DFT results

Task: estimate the SevenNet-l3i5 (machine-learned potential) result for rhombohedral ordered Fe3Sn0.5Si0.5 [R-3m].
Answer: bulk modulus B 158 GPa

Task: estimate the MACE-MPA-0 (machine-learned potential) result for tetragonal V2CrRh9 [P4/mmm].
Answer: bulk modulus B 259 GPa

Task: estimate the DFT-r2SCAN result for orthorhombic CaLu3Se4 [Cmmm].
Answer: bulk modulus B 81 GPa

Task: estimate the PET-OMAD-S+D3(BJ) (machine-learned potential) result for monoclinic Sc4Sb2Se9 [Cm].
Answer: bulk modulus B 46 GPa

Task: estimate the PET-MAD-S 1.6 (machine-learned potential) result for triclinic ordered LiIn0.5Al0.5STe0.5Se0.5 [P1].
Answer: bulk modulus B 37 GPa

Task: estimate the GFN1-xTB (tight binding) result for orthorhombic B4N3P [Amm2].
Answer: bulk modulus B 287 GPa

Task: estimate the PET-OMat-S (machine-learned potential) result for Pd4Pt3 [Imm2].
Answer: bulk modulus B 197 GPa

Q: What does BEEF-vdW give for trigonal Mg2In2S3Te2 [P-3m1]?
A: The bulk modulus B is 20 GPa.